C2/c Ba$_2$ZnO$_3$(010)/R3m GeTe(11-20) | r2SCAN+rVV10 with HSE06 band edges (remark: this method missed its lab check) | VBO (film relative to the substrate): -0.29 eV
I-42d ZnGeP$_2$(101)/I-42d CuGaSe$_2$(101), lattice match 2 | r2SCAN+rVV10 (remark: this method missed its lab check) | VBO (film relative to the substrate): -0.11 eV
Pbca ZnAs(010)/C2/m Gd$_3$BiO$_3$(100) | r2SCAN+rVV10 with HSE06 band edges (remark: 4f levels left out) | VBO (film relative to the substrate): -1.01 eV | CBO (film relative to the substrate): -0.73 eV
I-42d MgGeAs$_2$(001)/F-43m InP(100) | HSE06 (remark: not checked against measurements) | VBO (film relative to the substrate): 0.20 eV | CBO (film relative to the substrate): 0.34 eV
Pm-3m K3AuO(110) on R3m GeTe(11-20) | r2SCAN+rVV10 with HSE06 band edges (remark: this method missed its lab check) | VBO (film relative to the substrate): -0.76 eV | CBO (film relative to the substrate): 0.05 eV
Pmc2$_1$ InGaN$_2$(010) [wurtzite (10-10)]/Fdd2 Ba$_3$P$_4$(110) | r2SCAN+rVV10 with HSE06 band edges | VBO (film relative to the substrate): -1.24 eV | CBO (film relative to the substrate): -0.71 eV
P63/mmc WSe2(0001) on R3m GeTe(11-20) | r2SCAN+rVV10 with HSE06 band edges (remark: this method missed its lab check) | VBO (film relative to the substrate): -0.46 eV
P-4m2 AlInAs$_2$(001) [zincblende (100)]/P4/nmm BaHfN$_2$(001) | r2SCAN+rVV10 with HSE06 band edges (remark: this method missed its lab check) | VBO (film relative to the substrate): 0.74 eV | CBO (film relative to the substrate): 0.00 eV
Pnma Cd$_2$GeAs$_4$(001)/P3$_1$21 Te(10-10) | r2SCAN+rVV10 with HSE06 band edges | VBO (film relative to the substrate): -0.10 eV | CBO (film relative to the substrate): 0.27 eV
P4/nmm Bi$_2$OS$_2$(001)/F-43m ZnS(110) | r2SCAN+rVV10 with HSE06 band edges | VBO (film relative to the substrate): 0.94 eV | CBO (film relative to the substrate): -1.80 eV
Pnnm FeSe$_2$(101)/F-43m AlAs(110) | r2SCAN+rVV10 with HSE06 band edges | VBO (film relative to the substrate): 0.25 eV | CBO (film relative to the substrate): -0.17 eV
I4/mmm Sr$_2$TiO$_4$(001)/P4/nmm Bi$_2$OS$_2$(001) | r2SCAN+rVV10 with HSE06 band edges | VBO (film relative to the substrate): -1.39 eV | CBO (film relative to the substrate): 1.48 eV